Compound; Space group; System; Functional; Remark; Result
gallium zinc oxide (amorphous, 5 Ga per 1 Zn); -; "Ga atom (bonded to 4 O; 3.19 Å from the defect) at an O vacancy with one H 4.0 Å away (charge +1; as H on metal; the missing O was bonded to 3 Ga; the metals nearest to the vacant site are Ga at 1.7 Å, Ga at 2.1 Å, Ga at 2.4 Å, Ga at 3.0 Å and Ga at 3.4 Å)"; r²SCAN; "such values missed their lab check; a learned potential made the glass; includes a lasting rearrangement of the glass"; "⁷¹Ga quadrupole coupling constant (C_Q) -22.1 MHz; asymmetry parameter η of the electric field gradient tensor 0.85"
F⁻-induced cleavage of the Si-C bond of Si(OH)3-CH2F in water (cluster model of an as-deposited or plasma-treated low-k film); -; 3 further explicit waters, etchant at 1 mol/L, associative path; DLPNO-CCSD(T)/CBS//B3LYP-D4 plus ωB97M-V/SMD solvation; this method missed its lab check; "G(reactant complex) − G(separated reactants) at 25 °C 13.5 kJ/mol; Gibbs energy of activation Δ‡G for TS1 measured from the isolated reactants (formation of the Si-F bond, 25 °C) 31.7 kJ/mol; ΔG_IM relative to the sum of the isolated reactants (adduct intermediate, T = 25 °C) 20.5 kJ/mol; ΔG of TS2 vs. separated reactants (Si–C cleavage + H transfer, 25 °C) 127.2 kJ/mol; Gibbs free energy of the product complex relative to the separated reactants at 25 °C -83.2 kJ/mol"
m-HfO2(-111), clean surface; -; "etch step *OH + *OH → *O + H2O(g) (H2O forming from OH and a neighbouring OH; once the site has reacted with 2 HF), 1.31 nm² cell"; RPBE//r²SCAN+rVV10; "not checked against measurements; other bonds change too; the initial surface may have a lower form; the reference surface relaxed to a lower form"; "E_rxn to the isolated products 2.08 eV; ΔE to separated products, best site found 0.88 eV"
ordered Hf0.5Zr0.5O2; Pc; nearest-neighbor F_{O}–F_{O} pair, polar orthorhombic phase, Hf and Zr in alternate (001) planes, charge -1, spin 1/2, on the O site with 1 Hf and 2 Zr at a mean 2.11 Å and the O site with 1 Hf and 2 Zr at a mean 2.11 Å, about C1 symmetry, nucleus: Hf with 7 O at 2.04 to 2.23 Å, 3.5 Å from the atom with the most spin; PBEsol on HSE06 geometries; this charge is never the stable one; net unpaired spin inside the atomic Voronoi polyhedron 0.067 electrons
SiH2I2* dissociation into SiH2I* and I* on Si-terminated NiSi2(111) with 7.8 preadsorbed Cl atoms per nm²; -; 1.15 nm² cell; harmonic transition-state theory on RPBE//rev-vdW-DF2; "the surface itself rearranges; the layer rearranges into a higher form than its reference, and a lower one may exist; the barrier may be too high, as the path starts above the reactants' lowest state"; base-10 logarithm of the per-site reverse rate constant in s⁻¹ at 300 °C and unit coverages 4.7
amorphous SiO2 with 1.4 free OH per nm²; -; one impact of a neutral 25 eV O atom, incident along the normal, on a line that passes 0.34 Å from O 0.6 Å below the top and 1.46 Å from Si 1.2 Å below the top, slab at 0 K, at the moment of the greatest force on the projectile; r²SCAN+rVV10 on r²SCAN geometries; "not checked against measurements; one trajectory, not a mean; a learned potential made the glass"; potential energy with respect to the substrate at rest and the projectile at infinite separation 10.65 eV
Si(111), with one OH on each top Si atom; -; ordered monolayer of the aminosilane C10H17NSi (O-H* + R-SiMe2(NMe2) → O-SiMe2R* + HNMe2, R = phenyl), 3.13 molecules per nm², 2 per cell; r²SCAN+rVV10 on rev-vdW-DF2 geometries; "not checked against measurements; includes a rearrangement of the surface"; monolayer formation energy per molecule from the uncoated substrate and the vapor (negative values favorable) -0.70 eV
sapphire (aluminum(III) oxide); -; Ag_{Al}, net spin 0 μB at charge +2 and 1 μB at charge +1; DD-r²SCAN; "a lower electronic state was found; such values missed their lab check"; emission bandwidth at 0 K for electron capture by a center of charge +2 0.75 eV